When a Si dangling bond (backed by two C and one N) with added H near the interface of nitrided SiO2 on 4H-SiC(11-20) (0.7 Å into the 4H-SiC from interface 2) is calculated with DFT (r2SCAN) (remark: one site in one model; shallow levels aren't counted; a lower structure may be missing), the lowest-energy charge state throughout the 4H-SiC gap is 0.00 e.